InGa3As4 (space group I-42m)
functional: Boltzmann equation in the hybrid HSE06
relative coherence contribution to the lattice thermal conductivity at 300 K (BTE, HSE06): 0.63 %
HSE06 Boltzmann-transport lattice thermal conductivity anisotropy (highest/lowest direction) at 300 K: 1.07
lattice thermal conductivity along the least conductive direction at 300 K (BTE, HSE06): 21.97 W/m-K
average fractional linewidth Γ/ω at T = 300 K from the HSE06 phonon BTE: 0.60 %
Tr(κ_ph)/3 at 300 K at the HSE06 level: 23.0 W/m-K

monoclinic Li3CuO2F2 (space group C2/m), (101) facet
functional: r2SCAN+rVV10
surface energy γ: 0.38 J m⁻²

Cs2TiMo3O12 (space group C2)
functional: DFT (r2SCAN)
calculated density: 3.69 g/cm³
energy above the convex hull of competing phases: 24 meV/atom
atomisation energy per atom: 5.55 eV/atom

Hf2NbHgB4 (space group P3m1)
functional: DFT (r2SCAN)
calculated density: 11.60 g/cm³
atomisation energy per atom: 6.31 eV/atom
total DOS at the Fermi energy: 0.435 per eV per atom

orthorhombic Al2TiO5 (space group Pnnm)
functional: DFT (r2SCAN)
static dielectric constant κ: 34.3

rhombohedral NiGe(BO3)2 (space group R-3), temperature: 300
functional: Boltzmann equation in r2SCAN+U
mean fractional linewidth ⟨Γ/ω⟩ at T = 300 K from the r2SCAN+U phonon Boltzmann equation: 0.85 %
coherence fraction κ_C/κ_L at 300 K (r2SCAN+U, BTE): 1.29 %

MoZn2 (space group P63/mmc)
functional: DFT (PBEsol)
net spin moment: 0.00 μ_B/atom

NiRuAl2 (space group P4/mmm), (100) surface, no spin
functional: DFT (r2SCAN)
surface energy γ: 2.33 J m⁻²

orthorhombic La6Ir3O (space group Cmc2_1)
functional: phonons alone in r2SCAN, at 300 K
electron mean free path λ at 300 K (r2SCAN): 2.0 nm

cubic LiSiB (space group F-43m)
functional: DFT (r2SCAN)
calculated density: 2.45 g/cm³
energy above the convex hull of competing phases: 38 meV/atom
atomisation energy per atom: 4.32 eV/atom

trigonal PtSnSe4 (space group P-3m1)
functional: HSE06+D3
V/N: 21.9 A^3/atom

ZnBeO2 (space group P41212), wavelength: 193, thickness: 1200, diameter: 40, bias: 3, gap: HSE06, bands: semilocal
functional: AMSET (on r2SCAN's bands)
photodiode electron mobility μ_n: 151.1 cm²/Vs
hole mobility in the photodiode: 10.6 cm²/Vs

cubic Ba2CdTaO6 (space group Fm-3m)
functional: r2SCAN+rVV10
net spin moment: 0.00 μ_B/atom

CsCl-type NiAl
functional: DFT (r2SCAN)
fraction of the positive contribution to thermal expansion canceled by modes with negative Grüneisen parameters at 300 K (r2SCAN): 0.00 %
r2SCAN full-QHA average linear CTE at 300 K: 12.0 ppm/K
measured: linear thermal expansion coefficient 15.1 10⁻⁶/K (B2 (CsCl type))

hexagonal HfBeB (space group P-6m2)
functional: DFT (r2SCAN)
shear modulus: 176 GPa
Young's modulus: 403 GPa

Sb2B3N3 (space group P321), (01-11) surface
functional: r2SCAN+rVV10
surface energy γ: 1.32 J m⁻²

Ca2N (space group R-3m)
functional: DFT (r2SCAN)
electrical resistivity due to phonon scattering at 300 K in the direction of highest conductivity (r²SCAN plus any spin-orbit coupling correction): 6.71 μΩ cm
phonon-limited mass resistivity at 300 K: 21.4 μΩ cm g/cm³

orthorhombic PtSiS (space group Pca2_1)
functional: G0W0@r2SCAN, with spin-orbit coupling where it matters, averaged at 300 K, over all directions
average electron effective mass m_e* from G0W0: 0.31 m₀

tetragonal CuAuAl2Te4 (space group I-42m), (102) facet
functional: DFT (r2SCAN)
surface energy γ: 0.28 J m⁻²

cubic ordered Ga0.25Al0.75As (space group P-43m)
functional: r2SCAN, from the elastic constants
longitudinal sound velocity v_l (polycrystalline average): 5.76 km s⁻¹
shear-wave speed in the polycrystal: 3.33 km s⁻¹
θ_D from the elastic constants C_ij: 385 K

InGa3Se4 (space group Pnma), temperature: 300
functional: r2SCAN+rVV10
r2SCAN Boltzmann-transport lattice thermal conductivity κ_l along the best-conducting direction at 300 K: 10.20 W/m-K
isotopically pure average lattice thermal conductivity at 300 K (r2SCAN, BTE): 5.23 W/m-K
four-phonon contribution to the total scattering rate of heat-carrying phonons at 300 K (BTE, r2SCAN): 8.0 %
phonon mean free path at which the normalized cumulative κ_L reaches 0.5 (BTE with r2SCAN, T = 300 K): 69.0 nm
κ_L along a at 300 K (BTE, r2SCAN): 2.61 W/m-K
lattice thermal conductivity along the b axis at 300 K (BTE, r2SCAN): 10.20 W/m-K

trigonal Na6LiSc14As7S14 (space group P-3), (12-32) facet
functional: r2SCAN+rVV10
surface energy γ: 0.69 J m⁻²

Cs2CdSnTe4 (space group C2/c)
functional: r2SCAN+rVV10
formation energy per atom: -0.80 eV/atom

Ba3PbO (space group P63/mmc), temperature: 300, bands: hse06, doping: 20
functional: Boltzmann transport at a constant relaxation time (r2SCAN's bands fitted to HSE06's, with spin-orbit coupling)
constant-relaxation-time thermoelectric power for 10²⁰ electrons/cm³ at 300 K: -83 uV/K
conductivity effective mass at an electron concentration of 10²⁰ cm⁻³ and 300 K: 0.39 m₀
n-type N_v*K* at 300 K and a carrier density of 10²⁰ cm⁻³: 2.1
peak thermoelectric power factor (PF) for electrons at 300 K with a constant relaxation time of 10 fs: 5.5 μW/(cm K²)
best-axis power factor S²σ at optimal electron doping at 300 K for a relaxation time of 10 fs: 7.2 μW/(cm K²)
n-type power factor anisotropy at 300 K (best-axis peak over worst-axis value at the same doping): 3.6

tetragonal TiTaCN (space group P4/mmm), (110) facet
functional: DFT (r2SCAN)
vacuum work function: 3.38 eV

orthorhombic ZrGe (space group Cmcm), spin-orbit: if heavy
functional: phonons alone in r2SCAN, at 300 K
r2SCAN electron-phonon resistivity at 300 K, SOC-corrected where applicable: 25.82 μΩ cm
electron MFP at 300 K (r²SCAN, incl. SOC correction if any): 10.5 nm

Y3MgN (space group Pm-3m)
functional: DFT (r2SCAN)
V/N: 23.2 A^3/atom

hexagonal Pt2B (space group P6_3/mmc), (10-11) facet
functional: DFT (r2SCAN)
vacuum work function: 5.28 eV

monoclinic BaLaScZrO6 (space group P2_1/m)
functional: DFT (LDA)
formation energy per atom: -3.74 eV/atom

monoclinic Hg2Ni3O8 (space group C2/m), (31-1) facet, spin polarisation off
functional: r2SCAN+U
surface energy γ: 1.14 J m⁻²

rhombohedral Zn2SiO4 (space group R-3)
functional: r2SCAN, Reuss's bound at 300 K
r2SCAN Reuss-averaged bulk modulus at 300 K: 135.4 GPa

rhombohedral ordered Ta0.5Nb0.5O (space group R-3m)
functional: Meep, on r2SCAN
dense L/S contrast of the mask: 96.7 %
mask-induced best-focus difference between two pitches: 6.2 nm